{"formula": "CsHgSbTe3", "sg": "Cc", "xc": "DFT (r2SCAN)", "shear modulus [GPa]": 9, "Young's modulus [GPa]": 22}
{"formula": "GaTe", "sg": "P-3m1", "xc": "r²SCAN+rVV10", "shear modulus [GPa]": 16, "Young's modulus [GPa]": 40}